amorphous Al2O3 with 7.2 OH per nm², N atom (in C12H33HfN4; bonded to H, 2 C and Hf; donating an H bond to O) of reacted Hf(NEtMe)4 (turned into C12H33HfN4 (with H from the slab, on O)), coverage 0.45 per nm² / r²SCAN+rVV10 (remark: one small patch, and a learned potential made the glass; the surface is metastable, as it has a lower form; other products may be lower) / d_N-H: 1.04 Å / d_N-C: 1.48 Å / d_N-Hf: 2.33 Å / d(H···O) of the donated H-bond: 1.81 Å / vertical position with respect to the top non-H surface atom prior to adsorption: 0.3 Å
CHNH* dissociation to CNH* and H* on C54-phase TiSi₂(131) with mixed Si/Ti termination (indexed with a < b < c) / rev-vdW-DF2 / length of the breaking C-H bond in the transition state: 1.66 Å / imaginary frequency of the transition state (magnitude, rigid slab): 932 cm^-1 / net Bader charge of the adsorbate at the transition state: -1.43 e / zero-point vibrational energy correction to the forward reaction barrier: -0.20 eV
gas-phase dissociative electron attachment e⁻ + PCl2(SMe) → PCl(SMe)⁻ + Cl / PBE0-D3(BJ)//ωB97X-D3(BJ) (remark: not checked against measurements) / reaction threshold energy from thermochemistry at 0 K: 1.60 eV
Si-doped monoclinic HfO₂ (P21/c) with 12.5% of cation sites substituted, stress-free, one quasi-random Hf28Si4O64 cell / DFT (PBEsol) (remark: not checked against measurements; the monoclinic phase is strongly distorted) / orientationally averaged ε∞: 4.78
Si3N4 on the polar faces of GaN, Ga atom (bonded to 3 N at 1.90 to 1.93 Å; 1.9 Å from the defect's centre; 0.8 Å into the GaN from the interface at the Ga face (0001) of GaN) at an N vacancy (charge +1; 1.4 Å into the GaN from the interface at the Ga face (0001) of GaN) in a stack / HSE06 ΔSCF (remark: atoms' shifts narrowly missed their lab check; one small model of the interface) / Ga 2p XPS peak shift towards higher binding energy from the mean peak position inside defect-free GaN: 0.61 eV
Si-doped monoclinic ZrO₂ (P21/c) with 3.12% of cation sites substituted, stress-free, one quasi-random Zr31SiO64 cell / DFT (PBEsol) (remark: not checked against measurements) / shortest edge length of the pseudo-cubic unit cell: 5.119 Å / bpc (apc ≤ bpc ≤ cpc): 5.179 Å / long-axis lattice parameter of the pseudocubic cell: 5.318 Å
reaction Nb(N(CH3)2)5* + H* → Nb(N(CH3)2)4* + HN(CH3)2* on Si-terminated NbSi2(10-12) / r²SCAN+rVV10//rev-vdW-DF2 (remark: the same calculation in rev-vdW-DF2 missed its lab check; the saddle is only one stage's, and another may be higher; DFT didn't follow the whole path) / activation energy relative to the separately adsorbed reactants: 0.45 eV
amorphous InGaZnO4, O atom (bonded to 1 Ga and 2 Zn; to 1 In, 1 Ga and 2 Zn without the defect; 3.00 Å from the defect) at an O vacancy (charge +2; the missing O was bonded to 1 Ga and 2 Zn; nearest metals Zn at 2.2 Å, Ga at 2.5 Å, Zn at 2.8 Å, Ga at 3.1 Å and Ga at 3.5 Å) / r2SCAN meta-GGA (remark: such values missed their lab check; a learned potential made the glass) / nuclear quadrupole coupling constant C_Q of ¹⁷O: 4.92 MHz / quadrupolar asymmetry parameter ηQ: 0.80
bare, unpassivated (100) TiN, surface Ti atom (bonded to 5 N, and to N of the adsorbate; 0.1 Å below the adsorbate-free surface's top heavy atom) beside intact adsorbed SiMe3(NMe2), coverage 0.86 per nm² / r²SCAN on r²SCAN+rVV10 geometries / ground-state q_Bader(Ti): 1.85 e / Bader charge of Ti with the core hole (hole charge included): 1.47 e
W (space group Im3̄m), in shear on (110) along [001], other stresses relaxed / r2SCAN meta-GGA / strain perpendicular to the slip plane at a shear strain of 1.4%: 0.0 % / strain perpendicular to the slip plane at a shear strain of 3.5%: 0.1 % / strain perpendicular to the slip plane at a shear strain of 7%: 0.6 % / strain perpendicular to the slip plane at a shear strain of 10.5%: 1.4 % / strain perpendicular to the slip plane at a shear strain of 14%: 2.4 % / strain perpendicular to the slip plane at a shear strain of 17.5%: 3.5 %
free pair of neutral neon and cadmium atoms, lowest electronic state found, relative to the separate atoms / scalar-relativistic ωB97M-V (remark: not checked against measurements) / interatomic potential at 1.1 Å: 56.11 eV / interatomic potential at 1.2 Å: 35.89 eV / interatomic potential at 1.3 Å: 23.02 eV / interatomic potential at 1.4 Å: 14.89 eV / interatomic potential at 1.5 Å: 9.760 eV / interatomic potential at 1.6 Å: 6.496 eV
Pca2₁ ZrO₂:N (3.12% anion-site substitution, 1.56% of O sites vacant for charge compensation), stress-free, Zr32O61N2 cell / HSE06 on r²SCAN+rVV10 geometries (remark: not checked against measurements) / theoretical band gap Eg (counting any defect levels): 4.64 eV
dissociation of adsorbed CO₂ into CO* and O* on Al-terminated RuAl(100) / harmonic transition-state theory on optB88-vdW//rev-vdW-DF2 (remark: the same calculation in rev-vdW-DF2 missed its lab check on barriers) / log10 of the forward rate coefficient in s⁻¹ at 200 °C: 4.8 / log10 of the forward rate coefficient in s⁻¹ at 300 °C: 6.3 / log10 of the forward rate coefficient in s⁻¹ at 400 °C: 7.4 / log10 kb (s⁻¹ per site, unit coverages) at 300 °C: 6.4 / log10 of the probability of reaction per surface impingement from the gas at 300 °C: 0.0
non-crystalline In-Zn oxide of metal composition In:Zn = 2:1, O atom (bonded to 3 In and 1 Zn; 3.64 Å from the defect) at interstitial H (charge -1; as a hydroxyl; nearest metals Zn at 2.6 Å, In at 2.7 Å, In at 2.8 Å, Zn at 2.9 Å and In at 3.1 Å) / LAK on r²SCAN geometries (remark: such values missed their lab check; a learned potential made the glass; it may ionize in a larger cell; metals trap two of the electrons, and in HSE06 such forms are almost never as stable as charge +1; the sign means little, as η is near 1) / nuclear quadrupole coupling constant C_Q of ¹⁷O: -2.17 MHz
combined attack of H₃PO₄ and H₃O⁺ on a Si(OSiH₃)(OH)₂-OSiH₃ cluster representing SiO₂ with Si–O bond rupture in aqueous medium, 3 further explicit waters, etchant at 1 mol/L, its parts already together, associative path / ωB97M-V/SMD//B3LYP-D4 (remark: this method missed its lab check) / relative electronic energy of the product complex (separated reactants set to zero): -36.1 kJ/mol
CsCl-type NiAl(110) / one sheet of 2H-MoS2 / CsCl-type NiAl(110) junction, listed from the bottom up, matched at 9:12:9 surface cells, strained by up to 1.7%, each crystal's close-packed rows turned from the last one's by 14° then 14°, taking the sheet's zigzag rows / vdW-DF-cx (remark: the same calculation in r2SCAN missed its lab check; an idealized interface) / work of adhesion (between the 2H-MoS2 and the upper NiAl): 0.79 J/m²
AlCl4 adsorbed on Al-terminated Al3Ta(110) / optB88-vdW//rev-vdW-DF2 (remark: the same calculation in rev-vdW-DF2 missed its lab check) / ΔEf (vs. Al(s), HCl(g), H₂(g)): -7.09 eV
an adlayer of NH on Si-terminated PtSi(011) (axes b < a < c), 1.58 nm² cell / RPBE//rev-vdW-DF2 (remark: not checked against measurements; the surface itself rearranges; at best metastable in rev-vdW-DF2; lies above a mixture of thinner and denser layers in rev-vdW-DF2; may be far too high, as forms that rebuild the surface were set aside) / mean energy of formation per adsorbate from NH₃(g) and H₂(g) at 12.7 per nm²: 0.91 eV
amorphous SiO₂ with 4.1 OH/nm², reaction O-H* + Ru(dmbd)(CO)3 → O-Ru(CO)3(dmbd·H)* (Ru(dmbd)(CO)3 = tricarbonyl(2,3-dimethylbutadiene)ruthenium) at a full inhibitor layer of bis(dimethylamino)dimethylsilane (bound by SiMe2(NMe2)2 + H* → SiC4H12N* + C2H7N; 2.1 per nm²), less one molecule per cell,, 1.45 nm² cell, gas at 10 Pa / transition-state theory on HSE06-D3(BJ)//r²SCAN+rVV10 (remark: not checked against measurements; one patch of a glass that a learned potential made; the reference layer relaxed to a lower form; the slab has a lower form; with estimated vibrations) / log10 of the net rate per site in s⁻¹ at 150 °C, ignoring competing reactions: -21.6 / log10 of the net rate per site in s⁻¹ at 250 °C, ignoring competing reactions: -18.1 / log10 of the net rate per site in s⁻¹ at 350 °C, ignoring competing reactions: -16.0
amorphous phase of In-Ga-Zn-O with 2:3:1 cation stoichiometry, O atom (bonded to 1 In, 1 Ga and 2 Zn; 2.89 Å from the defect) at interstitial H (charge -1; as H on metal; nearest metals Zn at 1.6 Å, Ga at 1.9 Å, Zn at 2.3 Å, Ga at 2.8 Å and Ga at 3.0 Å) / r2SCAN meta-GGA (remark: not checked against measurements; a learned potential made the glass; usually not the lowest form at this charge; without the cell's charged background, about 0.2 eV higher per unit of positive charge; with the core hole its sign may differ) / O 1s BE shift (initial state only) vs. mean O BE of the defect-free film: 0.23 eV / change in the atom's initial-state O 1s binding energy on introducing the defect: 0.03 eV
the gas-phase dissociative electron attachment e⁻ + Hacnac → CH3C(O)CHC(CH3)NH + CH3⁻, parent molecule: 4-methylamino-3-penten-2-one / B2GP-PLYP-D3(BJ)//ωB97X-D3(BJ) (remark: not checked against measurements) / reaction threshold energy from thermochemistry at 0 K: 3.45 eV
anatase TiO₂ (space group I4₁/amd), Rh incorporated on the Ti sublattice (Rh_{Ti}) / HSE06 hybrid DFT (remark: less sure for a partly filled d or f shell; the carriers may be the host's own; a charge may not be stable; the host's gap is unsure) / charge-state transition level (3+/2+) referenced to the VBM: 0.68 eV / charge-state transition level (3+/2+) under the CBM: 3.00 eV
gas-phase ligand exchange between TaF₅ and AlH₃ to form TaHF₄ and AlH₂F / ωB97X-D3(BJ) / length of the new tantalum–hydrogen bond in the first reaction product: 1.75 Å / Ta-H Mayer BO (bond formed, product 1): 0.98 / partial atomic charge (Hirshfeld) on Ta in product 1: 0.94 e / r_Al–F (new bond in product 2): 1.66 Å / Mayer bond order of the new Al-F bond in the second product: 1.08 / Hirshfeld charge on Al in the second product: 0.61 e
SiO2 on Si(001) (model 2), O atom (bonded to 2 Si at 1.61 to 1.65 Å with an angle of 138°; 2.4 Å from the defect's centre; 0.3 Å into the amorphous SiO2 from the interface) at an O vacancy with added H (charge 0; spin moment 1 μB; 1.1 Å into the Si from the interface) in a stack / HSE06 hybrid DFT (remark: one small model of the interface; the passivant doesn't stay bonded at the defect) / ground-state O partial charge from intrinsic atomic orbitals: -0.90 e